{"compound": "Hf2Ta", "space_group": "P3m1", "method": "GGA-PBEsol", "calculated band gap [eV]": 0.00}
{"compound": "Hg2ZnTe3", "space_group": "C2", "method": "r2SCAN+SOC", "lowest optical phonon at the zone centre (negative if imaginary) [cm⁻¹]": 25.15}
{"compound": "Ta5N6", "space_group": "P6_3/mcm", "system": "+0.8% strain applied along the [11-20] axis", "method": "GGA-PBE", "calculated band gap [eV]": 0.00}
{"compound": "Bi5AsSe3Te3", "space_group": "P3m1", "method": "LDA", "remark": "doubtful: it includes the strain energy of another functional's geometry", "formation energy [eV per atom]": -0.20}
{"compound": "Ga2InP2As", "space_group": "Imm2", "system": "-2.4% strain applied along the [100] axis", "method": "PBE0@PBE", "calculated band gap [eV]": 2.08}
{"compound": "In5Sb4Bi", "space_group": "Imm2", "system": "(001) plane strained biaxially by -1.5%", "method": "GGA-PBEsol", "energy relative to the unstrained cell [meV/atom]": 2.771, "mean in-plane stress, positive in tension [GPa]": -0.862}
{"compound": "AlB7N8", "space_group": "Fmm2", "system": "at 1 gigapascals", "method": "PBE+D3(BJ)", "hole mass (harmonic mean over directions) [m_e]": 1.293}
{"compound": "4H-copper", "method": "GFN1-xTB (tight binding)", "lowest optical phonon at the zone centre (negative if imaginary) [cm⁻¹]": 48.41}
{"compound": "H12CuPbN2O6", "space_group": "P-1", "method": "r2SCAN+D3(BJ)", "mean electron effective mass [electron masses]": 0.68}
{"compound": "SnZrS2Te2", "system": "free-standing 2D crystal, biaxially strained in plane by -0.75%", "method": "rev-vdW-DF2", "calculated band gap [eV]": 0.00}
{"compound": "MnV2RuO6", "space_group": "R3", "method": "r²SCAN", "density [g/cm³]": 5.793, "mean distance to the nearest neighbour [Å]": 1.961, "lattice constant a [Å]": 5.019, "lattice constant c [Å]": 13.95, "mean distance from the Mn site to its 6 nearest neighbours [Å]": 2.051}
{"compound": "ScInN2", "space_group": "R-3m", "method": "WC", "remark": "doubtful", "hole mass (harmonic mean over directions) [m_e]": 0.408}